Compound	Space group	Case	Functional	Remark	Substitution energy [eV]
Sc5Ge2Te2	Cmce	Sn_Ge, 1 in 8	DFT-HSE06	-	0.68
Ag7Al	Fm-3m	Tl_Al, 1 in 4	r2SCAN+SOC	doubtful: it includes the strain energy of another functional's geometry	0.43
Ta2WN3	P3	Ti_W, 1 in 6	DFT-HSE06	-	-4.98
HfRuGe	Cc	Sn substituting for Ge (next to 3 Hf and 6 Ru), 1 in 12	DFT-HSE06	-	1.12
RuCu3Al6	P3m1	Cd_Al (site 1 of 6), 1 in 18	DFT-HSE06	doubtful: it includes the strain energy of another functional's geometry	0.87
Ba2SrGa	P4/mmm	K_Ba, 1 in 16	DFT-PBEsol	-	0.84
VNiGa	P-6m2	Si_Ga, 1 in 12	SevenNet-0 (machine-learned potential)	-	-0.77
SnSb2Te4	R-3m	Tl_Sn, 1 in 4	rMS-RPBEl	doubtful: it includes the strain energy of another functional's geometry	0.18
C15 TiCo2	Fd-3m	Hf_Co, 1 in 16	DFT-PBEsol	-	1.21
Sr3Ga3Si2SbO14	P321	Cd_Ga, 1 in 6	DFT-r2SCAN	-	4.63
MnAl12	Im-3	Si substituting for Mn, 1 in 4	DFT-r2SCAN	doubtful	3.19
β-WP2	-	Au_W, 1 in 12	DFT-r2SCAN	-	3.56